[LAK + Landauer transport] bcc W Σ3(110) twist GB with B solute, interstitial occupancy, solute areal density of 2.35×10¹⁴ cm⁻² (remark: the same calculation in r2SCAN missed its lab check on pure metals' clean boundaries; the functionals differ widely on the added resistance; may not be converged): added area-specific resistance vs. the undoped boundary = -0.45 fΩ m², AR = 1.62 fΩ m², R̄ = 53.1 %, Landauer G/A = 0.3279 ×10¹⁵ S/m²